Computed values

O on Se's site beside O on Se's site across the layer in free-standing monolayer 2H-WSe2
functional: HSE06
remark: a lower bound, as the guest's own compounds aren't counted; not checked against measurements
formation energy when neutral (W-rich, with O from O2 gas): -4.92 eV
formation energy when neutral (Se-rich, with O from O2 gas): -2.97 eV

S-site Bi in free-standing 2H-MoS2 single layer
functional: rev-vdW-DF2
remark: a lower bound, as the guest's own compounds aren't counted; not checked against measurements
formation energy when neutral (Mo-rich, with Bi from solid Bi): 1.17 eV
formation energy when neutral (S-rich, with Bi from solid Bi): 2.51 eV